Simulation summary

[DFT-PBE] S in P3221, Se substituting for S, 1 in 27: lattice parameter a = 5.148 Å, unit-cell parameter c = 4.427 Å, mean distance between the dopant and its 2 nearest neighbours = 2.231 Å, lattice volume change on a per-atom basis = -0.016 %
[DFT-PBE] InBP2 in R3m, No. 160, mercury replacing indium, 1 in 7: lattice parameter a = 3.636 Å, unit-cell parameter c = 19.11 Å, mean distance between the dopant and its 4 nearest neighbours = 2.488 Å, lattice volume change on a per-atom basis = -1.388 %
[DFT-PBE] ordered Hf0.5Zr0.5O2 in Cmmm, No. 65: lattice parameter a = 6.896 Å, cell parameter along the b axis = 6.911 Å, unit-cell parameter c = 3.245 Å
[DFT-PBEsol] MnFeNi in P3m1: lattice parameter a = 2.427 Å, unit-cell parameter c = 5.983 Å
[DFT-PBEsol] ordered Sn0.25Si0.75C in Amm2, No. 38, arsenic replacing carbon (next to 2 Si and 2 Sn), 1 in 16: lattice parameter a = 3.230 Å, cell parameter along the b axis = 6.531 Å, unit-cell parameter c = 9.218 Å, mean distance between the dopant and its 4 nearest neighbours = 2.310 Å, lattice volume change on a per-atom basis = 4.364 %
[DFT-PBE] titanium monosilicide, (010) surface slab, about 7 Å thick: lattice parameter a = 5.008 Å, cell parameter along the b axis = 6.532 Å, avg. NN distance rNN = 2.456 Å, thickness t measured between outermost atomic centres = 5.681 Å
[DFT-PBEsol] thallium tetrafluoroaluminate in P4/mmm, No. 123, oxygen replacing fluorine (1-fold site), 6.25% O: lattice parameter a = 3.637 Å, unit-cell parameter c = 6.317 Å, average nearest-neighbor distance at the doped site = 1.878 Å, lattice volume change on a per-atom basis = -0.887 %
[DFT-PBE] InGaAlP3 in Imm2, Se substituting for P (next to 2 Al and 2 In), 1 in 15: lattice parameter a = 3.996 Å, cell parameter along the b axis = 4.018 Å, unit-cell parameter c = 17.13 Å, mean distance between the dopant and its 4 nearest neighbours = 2.643 Å, lattice volume change on a per-atom basis = 1.511 %